{"formula": "zinc-blende gallium monoarsenide (1 1 0)", "sg": "#216", "case": "10.1-Å-thick slab", "xc": "HSE06@PBE", "ionization potential (IP) [eV]": 5.3, "experimental value": "ionisation energy = 5.4 eV (single crystal, (110) face, cleaved surface, photoelectric yield spectra)"}